Ba2CuSi2O7 (space group P-421m), Bi substituting for Si, 1 in 8
functional: HSE06
remark: doubtful
calculated largest gap near E_F: 2.026 eV

ScTaO4 (space group Pmn21), (100) surface, 5.9 Å film
functional: r2SCAN
calculated band gap E_g: 4.73 eV

MgAuF5 (space group P-1, triclinic), neutral point defect V_Au, 28-atom cell
functional: PBEsol
total magnetic moment per cell: 1 μB
maximum spin magnetic moment on a single atom: 0.521 μB

YAuSi(001) surface (space group Pnma, orthorhombic), 7.7 Å film
functional: r2SCAN
density of states N(E) averaged over approximately E_F ± 0.2 eV: 0.560 states/eV per atom

NiHfAs2(100) surface (space group P4/nmm, tetragonal), 7.6 Å film
functional: r2SCAN+rVV10
density of states N(E) averaged over approximately E_F ± 0.2 eV: 0.724 states/eV per atom

chalcopyrite MgSiAs2, point defect Cr_Si, 1 in 16
functional: WC
total magnetic moment per cell: 2 μB
maximum spin magnetic moment on a single atom: 2.498 μB

YNiP2 (space group I-4m2), (100) surface, 9.4 Å film
functional: r2SCAN
density of states N(E) averaged over approximately E_F ± 0.2 eV: 0.454 states/eV per atom

VTe2H (space group R3m, rhombohedral), isolated sheet, 2 layers
functional: r2SCAN+D3(BJ)
effective mass of electrons: 0.61 m₀

Co3PdNi6(010) surface (space group P2_1/m, monoclinic), 5.2 Å film
functional: PBEsol
density of states N(E) averaged over approximately E_F ± 0.2 eV: 1.414 states/eV per atom
electron spin polarization in an energy window around E_F: -77.14 %
maximum spin magnetic moment on a single atom: 1.951 μB

KCNSe(010) surface (space group P2_1/c, monoclinic), 3.7 Å film
functional: r2SCAN
EA: 1.21 eV

Ni2Se3(10-11) surface (space group R-3c, rhombohedral), 7.5 Å film
functional: r2SCAN
E_surf: 0.66 J m⁻²

TiMo3S8 (space group Pmm2, orthorhombic), neutral point defect V_S (site 1 of 4), 24-atom cell
functional: r2SCAN+D3(BJ)
density of states N(E) averaged over approximately E_F ± 0.4 eV: 0.207 states/eV per atom

Sc3In2AlN6 (space group P-3m1, trigonal), neutral point defect V_In, 36-atom cell
functional: mTASK
remark: doubtful: the moment doesn't fit the electron count, so bands are partly filled on this k-mesh
total magnetic moment per cell: 1.938 μB
maximum spin magnetic moment on a single atom: 0.220 μB

Ti3Mo13 (space group Amm2, orthorhombic), neutral point defect Mo_Ti (next to 11 Mo and 3 Ti), 32-atom cell, Ti-rich
functional: r2SCAN
defect formation enthalpy ΔH_f: 0.34 eV

CoNi3Al4 (space group C2/m, monoclinic), point defect Cu_Co, 1 in 4
functional: PBEsol
substitution energy E_sub: 0.66 eV

L10 PdHg
functional: r2SCAN
incompressibility: 129 GPa

Sc5RuAu4 (space group P4/mmm), Lu substituting for Sc (site 1 of 3), 20% Lu
functional: HSE06
density of states N(E) averaged over approximately E_F ± 0.4 eV: 0.448 states/eV per atom

Ti7CN6 (space group C2/m, monoclinic), neutral point defect V_Ti (site 1 of 4), 42-atom cell
functional: HISS
density of states N(E) averaged over approximately E_F ± 0.4 eV: 0.258 states/eV per atom

HfNb3CN2 (space group C2), Mo substituting for Nb (site 3 of 3), 1 in 15
functional: HSE06
substitution energy E_sub: 1.13 eV

ordered Ge1.5Si1.5C4 (space group R3m, rhombohedral), point defect As_Ge (site 2 of 3), 8.33% As
functional: PBEsol
calculated energy gap between occupied and unoccupied states: 0.000 eV

Ba2MgAg3Zn4 (space group C222), Al substituting for Zn (site 1 of 3), 1 in 12
functional: PBEsol
density of states N(E) averaged over approximately E_F ± 0.4 eV: 0.576 states/eV per atom

Y3AlS (space group R-3m, rhombohedral)
functional: LDA
density of states N(E) averaged over approximately E_F ± 0.4 eV: 0.596 states/eV per atom

Cr4SnS8(001) surface (space group F-43m, cubic), 10.0 Å film
functional: HSEsol
maximum spin magnetic moment on a single atom: 2.987 μB

Hf5Ga3 (space group P6_3/mcm, hexagonal), neutral point defect Ga_i, 32-atom cell, Ga-rich
functional: PET-OMat-S (machine-learned potential)
defect formation enthalpy ΔH_f: 0.13 eV